Formula; Space group; System; Theory; Remark; Result
rutile stannic oxide; P4₂/mnm; Al–vacancy defect pair (Al_Sn–V_O), charge +2, spin 1/2, about Cs symmetry, nucleus: O with 1 Al at 2.03 Å and 2 Sn at 2.24 to 2.26 Å, with the most spin; HSE; -; "¹⁷O hyperfine coupling (A_xx + A_yy + A_zz)/3 -54.2 MHz; oxygen-17 anisotropic hyperfine constant b, defined by A∥ = a + 2b -129 MHz; e²qQ/h for ¹⁷O -12.7 MHz; quadrupolar asymmetry parameter η_Q 0.13; Voronoi spin population of the atom 0.871 electrons; s-projected spin magnetization within the atom's PAW sphere 0.013 electrons"
reaction Ti(N(CH3)2)2Cl2* + Si* → Ti(N(CH3)2)2Cl* + SiCl* on Si-terminated C54-TiSi2(111); -; -; rev-vdW-DF2; "this method puts whole depositions too far uphill; the surface itself rearranges"; reaction energy relative to isolated adsorbed species, without coadsorbate interactions 0.43 eV
beta′-AgZn; Pm-3m; averaged over orientations, single crystal with fully diffuse surfaces; PBEsol + a Boltzmann size-effect model; "not checked against measurements; its bulk resistivity comes from a calculation that missed its lab check"; "ρ_film (5 nm, 295 K) 12.6 μΩ cm; ρ_film (10 nm, 295 K) 9.05 μΩ cm; ρ_film (20 nm, 295 K) 7.12 μΩ cm; ρ_film (50 nm, 295 K) 5.93 μΩ cm"
decomposition of CH₃O* to HCHO* and H* on the Sc/Si-terminated (010) surface of ScSi indexed with c < a < b; -; -; harmonic transition-state theory on RPBE//rev-vdW-DF2; -; "log10(k_1/s⁻¹), forward step, T = 200 °C -0.9; log10(k_1/s⁻¹), forward step, T = 300 °C 1.4; log10(k_1/s⁻¹), forward step, T = 400 °C 3.0; log10 of the reverse rate coefficient in s⁻¹ per surface site at 300 °C, for unit coverages of the reacting species 5.6"
elementary step CH₃* + * → CH₂* + H* on NiSi₂(111) with Si termination; -; -; r2SCAN+rVV10//rev-vdW-DF2; the same calculation in rev-vdW-DF2 missed its lab check; barrier height from the adsorbed reactant to the transition state 2.01 eV
free-standing (001) slab of polar orthorhombic (Pca21) Hf₀.₅Zr₀.₅O₂ with 6 cation layers; -; polar axis c, Hf and Zr in alternate planes, 1×2 cell, with 2 × (OH⁻ added on the positive face and H⁺ added on the negative face) per 53 Å² cell; r2SCAN+rVV10; not checked against measurements; "average M–OH distance for OH bridging 2 metal centers on the P− side 2.25 Å; ⟨q_Bader⟩ for OH coordinated by 2 cations on the negative polar face -0.72 e"
the gas-phase reaction InMe2Cl + NH3 → InMeCl(NH2) + CH4; -; -; transition-state theory on CCSD(T)//PBE0-D3(BJ); "not checked against measurements; the barrier from the reactants' complex may be much higher"; "log10 k_eff (s⁻¹) per molecule at 100 Pa co-reactant pressure and 200 °C -7.4; log10 k_eff (s⁻¹) per molecule at 100 Pa co-reactant pressure and 300 °C -5.6; log10 k_eff (s⁻¹) per molecule at 100 Pa co-reactant pressure and 400 °C -4.3"
OsS₂ + S⁺ + 2e⁻ channel in the electron ionization of gas-phase OsS₃; -; -; PBE0-D3(BJ)//ωB97X-D3(BJ); not checked against measurements; 0 K thermochemical limit for the reaction 15.24 eV